Calculated properties

We ran ωB97M-V/SMD//B3LYP-D4 with no outer waters on aqueous [Ru(C5H7O2)(H2O)4]⁺ (octahedral, singlet, ligand bound by 2 carbonyl O; ligand, in any protonation state: acetylacetonate) (remark: a structure keeps a stray imaginary mode) and found that its Wiberg bond order from Ru to the ligand's carbonyl O is 0.41, its lowest Ru–H2O bond order (Wiberg) is 0.24 and its largest Ru–O(water) Wiberg bond index is 0.28.